First-principles data

compound  space group  method  result
orthorhombic (NH4)2HgCl4·H2O  Pbam, no. 55  r2SCAN+rVV10  Vzz at the O nucleus -13.0 ×10²¹ V/m²; EFG asymmetry parameter η at the O site 0.88; size of the O NMR quadrupolar coupling CQ 8.07 MHz; highest nuclear quadrupole resonance frequency of oxygen 2.18 MHz
tetragonal InPtMg2La  I4mm, no. 107  r2SCAN  Vzz at the La nucleus 9.62 ×10²¹ V/m²; EFG asymmetry parameter η at the La site 0.00; size of the La NMR quadrupolar coupling CQ 47.9 MHz; highest nuclear quadrupole resonance frequency of lanthanum 10.3 MHz; Vzz at the Mg nucleus 0.82 ×10²¹ V/m²; EFG asymmetry parameter η at the Mg site 0.64
rhombohedral CaGa3B4O12  R32, no. 155  r2SCAN  Vzz at the Ca nucleus -1.55 ×10²¹ V/m²; EFG asymmetry parameter η at the Ca site 0.00; size of the Ca NMR quadrupolar coupling CQ 1.53 MHz; highest nuclear quadrupole resonance frequency of calcium 0.327 MHz; Vzz at the Ga nucleus 2.73 ×10²¹ V/m²; EFG asymmetry parameter η at the Ga site 0.51
K2CeCu2Se4  C2/m  r2SCAN+rVV10  Vzz at the K nucleus -0.76 ×10²¹ V/m²; EFG asymmetry parameter η at the K site 0.18; size of the K NMR quadrupolar coupling CQ 1.11 MHz; highest nuclear quadrupole resonance frequency of potassium 0.559 MHz; Vzz at the Cu nucleus 1.18 ×10²¹ V/m²; EFG asymmetry parameter η at the Cu site 0.87
trigonal Cs3As2Cl9  P-3m1, no. 164  r2SCAN+rVV10  Vzz at the As nucleus -4.43 ×10²¹ V/m²; EFG asymmetry parameter η at the As site 0.00; size of the As NMR quadrupolar coupling CQ 33.3 MHz; highest nuclear quadrupole resonance frequency of arsenic 16.7 MHz
C11H10F3IN2O3S  P-1  r2SCAN+rVV10  Vzz at the S nucleus 3.33 ×10²¹ V/m²; EFG asymmetry parameter η at the S site 0.01; size of the S NMR quadrupolar coupling CQ 5.59 MHz; highest nuclear quadrupole resonance frequency of sulfur 2.79 MHz; Vzz at the I nucleus 181 ×10²¹ V/m²; EFG asymmetry parameter η at the I site 0.05
InTaI6  C2/m  r2SCAN+rVV10  Vzz at the In nucleus 8.93 ×10²¹ V/m²; EFG asymmetry parameter η at the In site 0.50; size of the In NMR quadrupolar coupling CQ 167 MHz; highest nuclear quadrupole resonance frequency of indium 27.2 MHz; Vzz at the Ta nucleus 11.3 ×10²¹ V/m²; EFG asymmetry parameter η at the Ta site 0.04
tetragonal Ru2CoW  P4/mmm, no. 123  r2SCAN  Vzz at the Ru nucleus 2.43 ×10²¹ V/m²; EFG asymmetry parameter η at the Ru site 0.53; size of the Ru NMR quadrupolar coupling CQ 27.0 MHz; highest nuclear quadrupole resonance frequency of ruthenium 7.72 MHz